1. amorphous InGaZnO4 cooled from the melt at 270 K/ps, In atom (bonded to 5 O; 3.92 Å from the defect) at interstitial H (charge -1; as a hydroxyl; nearest metals In at 2.5 Å, In at 2.5 Å, In at 2.8 Å, Zn at 2.8 Å and In at 3.0 Å): DFT-r2SCAN (remark: such values missed their lab check, which had only other elements; a learned potential made the glass; metals trap two of the electrons, and in HSE06 such forms are almost never as stable as charge +1) ¹¹⁵In quadrupolar coupling constant C_Q 343 MHz, quadrupolar asymmetry 0.47